Computed values

We ran PBE0-D3(BJ)/SMD//B3LYP-D4 with 12 explicit outer waters on the formation of neutral [Ca(SO₄)(H₂O)₇] and H⁺ from the [Ca(HSO₄)(H₂O)₇]⁺ cation in water (ligand, in any protonation state: sulfate) (remark: the same calculation in ωB97M-V/SMD missed its lab check; the method's mean absolute error on like measurements is 2.2 log units) and found that its pKa (25 °C) is -0.2.

We ran ωB97M-V/SMD//B3LYP-D4 with 12 explicit outer waters on the aqueous-phase conversion of [Fe(C₃H₃O₄)(H₂O)₅]⁺ to [Fe(C₃H₂O₄)(H₂O)₄] with release of H₂O and H⁺ (ligand, in any protonation state: malonate) (remark: this method missed its lab check; the method's mean absolute error on like measurements is 1.6 log units) and found that its pKa (25 °C) is 1.5 and its standard Gibbs free energy of reaction at 25 °C is 8.7 kJ mol⁻¹.

When the solution equilibrium [Zr(C₂H₃O₂)(OH)(H₂O)₅]^2+ + H₂O <=> [Zr(C₂H₃O₂)(OH)₂(H₂O)₅]^+ + H^+ (water as solvent) (ligand, in any protonation state: acetate) is calculated with ωB97M-V/C-PCM//B3LYP-D4 with no outer waters and a literature proton hydration energy (remark: the same calculation in ωB97M-V/SMD missed its lab check), the pKa (25 °C) is -2.5.

We ran ωB97M-V/SMD//B3LYP-D4 with 12 explicit outer waters on the formation of neutral [Au(C₂H₈N₂)(OH)] and H⁺ from the [Au(C₂H₉N₂)(OH)]⁺ cation in water (ligand, in any protonation state: ethylenediamine) (remark: this method missed its lab check; the method's mean absolute error on like measurements is 1.6 log units) and found that its pKa (25 °C) is 9.7 and its standard Gibbs free energy of reaction at 25 °C is 55.5 kJ mol⁻¹.